bare Cu(111) surface versus a methylated amorphous SiO2 surface used to model SiOCH, with 2.8 Si-CH3 and 1.4 OH per nm², initial uptake of bis(ethylcyclopentadienyl)ruthenium after the inhibitor 1-octanethiol (100 Pa; a full layer wherever it stays), partial pressure of the precursor: 10 Pa / transition-state theory on rev-vdW-DF2//r²SCAN+rVV10 (no better than guessing on published processes) (remark: this method missed its lab check on sticking probabilities; first steps on ideal surfaces, not a film's selectivity; one patch of a glass that a learned potential made; the limits are for a further step that takes 1 s or no time; the slab may have a lower form; this approach missed its lab check on selectivity; uptake on Cu(111) is rough; uptake on SiOCH may be too high) / lower limit of log10 of the uptake rate on Cu(111) over that on SiOCH (150 °C) -93.7 / lower limit of log10 of the uptake rate on Cu(111) over that on SiOCH (250 °C) -74.3 / upper limit of log10 of the uptake rate on Cu(111) over that on SiOCH (150 °C) -82.8 / upper limit of log10 of the uptake rate on Cu(111) over that on SiOCH (250 °C) -67.9